Task: estimate the RPBE//rev-vdW-DF2 result for the reaction Al(EtCp)Cl* → Al(EtCp)* + Cl* on Al-terminated RuAl(100).
Answer: barrier height from the adsorbed reactant to the transition state 0.16 eV

Task: estimate the optB88-vdW//rev-vdW-DF2 result for the reaction CoH(PF2)(PF3)* → CoH(PF3)* + PF2* on Al/Co-terminated CoAl(110) (remark: the same calculation in rev-vdW-DF2 missed its lab check).
Answer: barrier height from the adsorbed reactant to the transition state 0.76 eV

Q: What does rev-vdW-DF2 give for the surface reaction CH₂C(C)CHC(ads) → CH₂CCHC(ads) + C(ads) on oxygen-covered Ru(0001) (9.8 O atoms/nm²) (A = 1.02 nm²) (remark: this method missed its lab check on clean surfaces' barriers; the layer rearranges into a higher form than its reference, and a lower one may exist; the barrier may be too high, as the path starts above the reactants' lowest state)?
A: The barrier height from the adsorbed reactant to the transition state is 1.98 eV and the ETS − E(separately adsorbed products) is 0.94 eV.

Q: What does RPBE//rev-vdW-DF2 give for the decomposition of the AlF adsorbate to Al and F adatoms on rhodium (111)?
A: The barrier height from the adsorbed reactant to the transition state is 2.46 eV and the transition-state energy relative to the gas-phase reactant is -0.32 eV.

Q: What does optB88-vdW//rev-vdW-DF2 give for the reaction HCl* → Cl* + H* on Al-terminated θ-CuAl2(001) precovered with 9.6 Cl per nm² (1.46 nm² cell) (remark: the same calculation in rev-vdW-DF2 missed its lab check on clean surfaces' barriers; the surface itself rearranges; the layer has a lower arrangement that the search missed; may include a further rebuilding of the surface)?
A: The barrier height from the adsorbed reactant to the transition state is 0.61 eV.

Q: What does RPBE//rev-vdW-DF2 give for the reaction EtCpH* → (EtCp)* + H* on Si-terminated IrSi(011) (axes b < a < c) (EtCpH: 1-ethylcyclopentadiene)?
A: The barrier height from the adsorbed reactant to the transition state is 0.77 eV and the transition-state energy relative to the gas-phase reactant is 0.26 eV.

Q: What does optB88-vdW//rev-vdW-DF2 give for the reaction MoO2(NH3)Cl* → MoO2(NH2)Cl* + H* on Mo/N-terminated β-Mo2N(001) (remark: the same calculation in rev-vdW-DF2 missed its lab check)?
A: The barrier height from the adsorbed reactant to the transition state is 0.56 eV.

Task: estimate the rev-vdW-DF2 result for the reaction cyclo[CH2CH2CH2CHCH]* → cyclo[CH2CH2CHCHCH]* + H* on Si-terminated NbSi2(10-12) (remark: this method missed its lab check; the barrier may be too low, as DFT didn't follow the whole path).
Answer: barrier height from the adsorbed reactant to the transition state 0.80 eV and transition-state energy relative to the gas-phase reactant -0.30 eV

Task: estimate the RPBE//rev-vdW-DF2 result for the reaction CpH* → (Cp)* + H* on Al-terminated γ-TiAl(110) (remark: the reactant is unbound in this method, so this means little).
Answer: barrier height from the adsorbed reactant to the transition state 0.74 eV

Task: estimate the optB88-vdW//rev-vdW-DF2 result for the reaction Al(N(CH3)2)(CH3)2* → Al(N(CH3)2)(CH3)* + CH3* on Al/Sc-terminated Al3Sc(111) (remark: the same calculation in rev-vdW-DF2 missed its lab check).
Answer: barrier height from the adsorbed reactant to the transition state 0.57 eV and transition-state energy relative to the gas-phase reactant -1.14 eV

Q: What does r²SCAN+rVV10//rev-vdW-DF2 give for the surface reaction SiF₂(CH₃)₂_ads → SiF₂CH₃_ads + CH₃_ads over Mo(110) (remark: the same calculation in rev-vdW-DF2 missed its lab check; DFT didn't follow the whole path)?
A: The barrier height from the adsorbed reactant to the transition state is 0.51 eV and the transition-state energy relative to the gas-phase reactant is -0.08 eV.

Task: estimate the optB88-vdW//rev-vdW-DF2 result for the reaction AlH3Br* → AlH2Br* + H* on Al-terminated Al3Ta(110) (remark: the same calculation in rev-vdW-DF2 missed its lab check).
Answer: barrier height from the adsorbed reactant to the transition state 0.22 eV

Task: estimate the optB88-vdW//rev-vdW-DF2 result for HI* dissociation into H* and I* on O-precovered, Si-terminated tetragonal MoSi₂(112) (14.5 O/nm²) (A = 1.24 nm²) (remark: the same calculation in rev-vdW-DF2 missed its lab check on clean surfaces' barriers; the surface itself rearranges; the layer has a lower arrangement that the search missed; may include a further rebuilding of the surface).
Answer: barrier height from the adsorbed reactant to the transition state 0.17 eV

Q: What does optB88-vdW//rev-vdW-DF2 give for CH₃N* → CH₂N* + H* on Ni(111) (remark: the same calculation in rev-vdW-DF2 missed its lab check)?
A: The barrier height from the adsorbed reactant to the transition state is 0.96 eV.

Task: estimate the optB88-vdW//rev-vdW-DF2 result for the reaction CH3NH2* → CH3* + NH2* on Si/Ti-terminated C54-TiSi2(131) (axes a < b < c) (remark: the same calculation in rev-vdW-DF2 missed its lab check).
Answer: barrier height from the adsorbed reactant to the transition state 1.85 eV and transition-state energy relative to the gas-phase reactant 0.19 eV

Task: estimate the rev-vdW-DF2 result for the reaction SiH2CH3* → CH3* + SiH2* on Ru/Si-terminated CsCl-type RuSi(110) (remark: this method missed its lab check).
Answer: barrier height from the adsorbed reactant to the transition state 1.26 eV

Q: What does optB88-vdW//rev-vdW-DF2 give for the reaction Ir(acac)(CO)2* → Ir(acac)(CO)* + CO* on Ir(111) precovered with 7.4 Si per nm² (1.61 nm² cell, acac: acetylacetonate) (remark: the same calculation in rev-vdW-DF2 missed its lab check on clean surfaces' barriers; only an estimate, as no saddle converged)?
A: The barrier height from the adsorbed reactant to the transition state is 0.51 eV, the transition-state energy relative to the gas-phase reactant is -1.53 eV and the change in transition-state energy from the clean surface, with both energies relative to the gas is 1.02 eV.

Task: estimate the RPBE//rev-vdW-DF2 result for Hf(HCl)(NH)Cl₂* formation from Hf(NH₂)Cl₃* on Hf/N-terminated HfN(100) (remark: the program warned about an electronic state; the top lies below the separated reactants or products).
Answer: barrier height from the adsorbed reactant to the transition state 2.76 eV

Q: What does RPBE//rev-vdW-DF2 give for the reaction CH3N(CH)CH* → CH3NCH* + CH* on Al/Rh-terminated RhAl(110)?
A: The barrier height from the adsorbed reactant to the transition state is 1.03 eV.

Task: estimate the optB88-vdW//rev-vdW-DF2 result for the breakup of surface-bound CH₃NH₂ into an adsorbed CH₃NH fragment and one hydrogen adatom on the scandium/silicon-terminated (010) face of ScSi (c the shortest axis, b the longest) (remark: the same calculation in rev-vdW-DF2 missed its lab check; the program warned about an electronic state).
Answer: barrier height from the adsorbed reactant to the transition state 1.01 eV

Q: What does optB88-vdW//rev-vdW-DF2 give for CH₃NH₂* → CH₃* + NH₂* on the Si-terminated HfSi(210) surface (b < c < a) (remark: the same calculation in rev-vdW-DF2 missed its lab check)?
A: The barrier height from the adsorbed reactant to the transition state is 2.13 eV and the transition-state energy relative to the gas-phase reactant is 0.60 eV.

Q: What does r²SCAN+rVV10//rev-vdW-DF2 give for the elementary step CH₂* → CH* + H* on the Si-terminated (210) surface of TiSi (cell with b < c < a) (remark: the same calculation in rev-vdW-DF2 missed its lab check)?
A: The barrier height from the adsorbed reactant to the transition state is 1.03 eV.

Task: estimate the rev-vdW-DF2 result for *AlH₂(CH₂CHCH₂) → *AlH(CH₂CHCH₂) + *H on the Al/Ni-terminated NiAl(110) facet (remark: this method missed its lab check).
Answer: barrier height from the adsorbed reactant to the transition state 0.09 eV and transition-state energy relative to the gas-phase reactant -2.03 eV

Q: What does r²SCAN+rVV10//rev-vdW-DF2 give for the reaction MoH2Cp2* → MoH2(cyclo[CCHCHCHCH])(Cp)* + H* on Si-terminated Mo3Si(110) (remark: the same calculation in rev-vdW-DF2 missed its lab check)?
A: The barrier height from the adsorbed reactant to the transition state is 0.20 eV and the transition-state energy relative to the gas-phase reactant is -1.25 eV.